Simulation summary

Crystal & Symmetry & Theory & Remark & Result \\
\hline
Na₂AlGaS₄ & I4̄, no. 82 & r²SCAN & - & crystallographic density Dx 2.487 g/cc; mean distance to the closest neighbouring atom 2.389 Å; unit cell dimension a 6.306 Å; unit cell dimension c 9.100 Å; average distance from the Al site to its 4 nearest neighbors 2.255 Å \\
Ba2Ga2Al2Se3S5 & P1 & r²SCAN & - & crystallographic density Dx 3.769 g/cc; mean distance to the closest neighbouring atom 2.443 Å; unit cell dimension a 6.051 Å; unit-cell edge length b 7.934 Å; unit cell dimension c 7.942 Å; mean nearest-neighbour (NN) distance of sulfur for a coordination number of 2 2.281 Å \\
AuPd2Sn & I-4m2 & r²SCAN & - & crystallographic density Dx 13.01 g/cc; mean distance to the closest neighbouring atom 2.819 Å; unit cell dimension a 3.986 Å; unit cell dimension c 8.488 Å; average distance from the Pd site to its 12 nearest neighbors 2.881 Å \\
WHf₂S₂Se₄ & C2, no. 5 & r2SCAN+rVV10 & - & crystallographic density Dx 7.572 g/cc; mean distance to the closest neighbouring atom 2.519 Å; unit cell dimension a 6.173 Å; unit-cell edge length b 10.65 Å; unit cell dimension c 6.145 Å; angle between the a and c axes of the conventional cell 90.11 deg \\
YCrSi & P4/nmm & r²SCAN & not the ground state; doubtful & crystallographic density Dx 5.189 g/cc; mean distance to the closest neighbouring atom 2.595 Å; unit cell dimension a 3.790 Å; unit cell dimension c 7.531 Å; average distance from the Cr site to its 4 nearest neighbors 2.455 Å \\
Co₂RhNi₃Zn₆ & Immm, no. 71 & r²SCAN & - & crystallographic density Dx 9.258 g/cc; mean distance to the closest neighbouring atom 2.454 Å; unit cell dimension a 4.053 Å; unit-cell edge length b 5.743 Å; unit cell dimension c 12.16 Å; mean nearest-neighbour (NN) distance of rhodium for a coordination number of 8 2.526 Å \\
ZnB2SiO6 & R-3 & HSE06 & - & crystallographic density Dx 4.250 g/cc; mean distance to the closest neighbouring atom 1.491 Å; unit cell dimension a 4.495 Å; unit cell dimension c 14.14 Å; average distance from the Zn site to its 6 nearest neighbors 2.143 Å \\
Hf₂Rh₂AsP & P4̄m2, no. 115 & r²SCAN & - & crystallographic density Dx 10.34 g/cc; mean distance to the closest neighbouring atom 2.587 Å; unit cell dimension a 4.234 Å; unit cell dimension c 5.990 Å; average distance from the Hf site to its 4 nearest neighbors 2.593 Å \\
Pb₃SnSe₃S & Cm, no. 8 & r²SCAN & - & crystallographic density Dx 7.378 g/cc; mean distance to the closest neighbouring atom 2.941 Å; unit cell dimension a 14.33 Å; unit-cell edge length b 4.303 Å; unit cell dimension c 7.495 Å; angle between the a and c axes of the conventional cell 100.5 deg \\
KRbGeAs2 & Ima2 & HSE06 & - & crystallographic density Dx 3.525 g/cc; mean distance to the closest neighbouring atom 2.878 Å; unit cell dimension a 6.612 Å; unit-cell edge length b 13.68 Å; unit cell dimension c 7.232 Å; mean nearest-neighbour (NN) distance of rubidium for a coordination number of 10 3.690 Å \\
BaPt₂Al₂ & I4/mmm, no. 139 & r²SCAN & - & crystallographic density Dx 8.917 g/cc; mean distance to the closest neighbouring atom 2.697 Å; unit cell dimension a 4.241 Å; unit cell dimension c 12.04 Å; average distance from the Al site to its 4 nearest neighbors 2.514 Å \\
HfZrTiSe₆ & P312, no. 149 & r2SCAN+rVV10 & - & crystallographic density Dx 5.995 g/cc; mean distance to the closest neighbouring atom 2.601 Å; unit cell dimension a 6.414 Å; unit cell dimension c 6.153 Å; mean nearest-neighbour (NN) distance of titanium for a coordination number of 6 2.582 Å; mean nearest-neighbour (NN) distance of zirconium for a coordination number of 6 2.679 Å \\